DFT results

MS-B86bl predicts that Ba4AsTe2Br (space group I4/mmm) has an electron effective mass m* of 0.41 m_e. rVV10 gives C16H4F6P2Se2 (space group P-1) (remark: doubtful: the cell isn't fully relaxed) an electron effective mass m* of 3.71 m_e. DFT-HSE06 gives CoPtF6 (space group P-31c) (remark: doubtful) an electron effective mass m* of 1.79 m_e. DFT-r2SCAN predicts that C12H28NiP2Se4 (space group P21/c) (remark: doubtful) has an electron effective mass m* of 2.49 m_e. DFT-r2SCAN gives calcium hexafluoroplumbate (space group R-3) an electron effective mass m* of 0.67 m_e. DFT (LDA) predicts that ScGa2AlN4 (space group Pm) (+6.75% shear strain between [100] and [010]) has an electron effective mass m* of 0.28 m_e. mTASK predicts that Y2CrAlO6 (space group P4/mmm) (remark: not the ground state) has an electron effective mass m* of 0.59 m_e. DFT-HSE06 predicts that B3 magnesium telluride has an electron effective mass m* of 0.18 m_e. DFT-PBEsol predicts that HfGeSi2O8 (space group P3) ((0001) in-plane biaxial strain of +0.8%) has an electron effective mass m* of 0.66 m_e. r2SCAN+D3(BJ) gives ScOCl (space group Pmmn) (remark: doubtful) an electron effective mass m* of 1.84 m_e. DFT (LDA) predicts that trigonal Ge2Bi2Te5 has an electron effective mass m* of 0.09 m_e. DFT-r2SCAN predicts that Pb4SSeTe2 (space group I4/mmm) has an electron effective mass m* of 0.19 m_e. PBEsol+D3(BJ) predicts that C22H32S4 (space group P-1) has an electron effective mass m* of 2.67 m_e. HSE06+D3 gives C7H5NO5 (space group P-1) ((100) biaxial strain, ε_∥ = +1.6%, ε_⊥ = 0) an electron effective mass m* of 3.49 m_e. GLLB-SC gives zinc aluminate spinel (space group Fd-3m) ((111) in-plane biaxial strain of +3.6%) an electron effective mass m* of 0.38 m_e. PBEsol+D3(BJ) predicts that Ge2H2Cl4 (space group P21/c) (remark: doubtful) has an electron effective mass m* of 2.13 m_e. SCAN gives AgAlGeO4 (space group I-4) (-2.4% biaxial strain in the (001) plane) an electron effective mass m* of 0.61 m_e. TPSS predicts that SrTaNO2 (space group Pmc21) has an electron effective mass m* of 0.51 m_e. DFT-PBEsol gives a freestanding sheet of Sb2SeS2 an electron effective mass m* of 0.19 m_e. DFT (LDA) gives Hf2SnS2Se4 (space group P3m1) (remark: doubtful: the gap is so narrow that the bands may be inverted) an electron effective mass m* of 0.42 m_e. DFT-PBEsol predicts that Ga2Al2PSb3 (space group C2) (remark: doubtful) has an electron effective mass m* of 0.10 m_e. vdW-DF3-opt1 predicts that Cs3LiPd2H4 (space group Amm2) has an electron effective mass m* of 0.36 m_e. DFT-PBEsol gives ZrGa2F8 (space group C2/m) (lattice parameters set to TiGa2F8 values) (remark: doubtful) an electron effective mass m* of 6.43 m_e. DFT-PBEsol gives Na2AlH5 (space group P4/mmm) ((110) in-plane biaxial strain of +2.4%) an electron effective mass m* of 0.43 m_e. TM predicts that O1-nickel dioxide (strained +1.12% in shear between [11-20] and [1-100]) (remark: doubtful) has an electron effective mass m* of 0.85 m_e. v2-sregTM gives AgAlS2 (space group R-3m) an electron effective mass m* of 0.42 m_e. optB88-vdW gives C6H10Br2N2Pt (space group P21/c) (remark: doubtful) an electron effective mass m* of 5.25 m_e. r2SCAN+D3(BJ) gives SeOH2 (space group Pca21) an electron effective mass m* of 0.45 m_e. mBJ gives YGeTaO6 (space group P312) (-2% biaxial strain in the (0001) plane) (remark: doubtful) an electron effective mass m* of 1.27 m_e. revTPSS predicts that zirconia (space group Pca21) ((010) biaxial strain, ε_∥ = +3%, ε_⊥ = 0) (remark: doubtful) has an electron effective mass m* of 1.73 m_e. rev-vdW-DF2 gives silicon diselenide (space group Ibam) (under uniaxial strain of +1.5% in the [100] direction, other dimensions fixed) (remark: doubtful: it relaxed to a cell whose proportions differ from the given one's by over 8%) an electron effective mass m* of 0.60 m_e. SG4 gives C3H9ClSi (space group P21/m) an electron effective mass m* of 0.57 m_e.